We ran HSE06 on a (101̄0)-oriented trigonal MgCd₂Se₃ surface (space group P3̄m1, trigonal) (10.3 Å film) and found that its electron affinity (EA) is 4.2 eV.
We ran HSEsol on a (110)-oriented tetragonal calcium silicon nitride surface (space group I4̄2d, tetragonal) (7.4 Å film) and found that its electron affinity (EA) is 1.4 eV.
We ran r2SCAN+rVV10 on a (010)-oriented orthorhombic Mn₂HfWO₈ surface (space group Cmmm, orthorhombic) (10.5 Å film) (remark: not the ground state) and found that its electron affinity (EA) is 5.6 eV.
When a (010) film of IrAsTe (about 12 Å thick, with Se for the outermost Te) is calculated with optB88-vdW, the electron affinity (EA) is 4.7 eV.